| formula | space group | case | functional | remark | migration energy for three-dimensional diffusion [eV] | highest transition-state energy among the impurity hops, referenced to the ground-state impurity–vacancy complex [eV] | E_b(solute–vacancy), with E_b > 0 for attraction [eV] |
|---|---|---|---|---|---|---|---|
| W | No. 223 | vacancy-assisted Au migration, substitutional on the W site, paired with V_W | r²SCAN | not checked against measurements | 3.53 | 2.32 | 0.57 |